DFT results

PBEsol run on Cs5HBrF3 in Cm finished: bulk modulus B = 13 GPa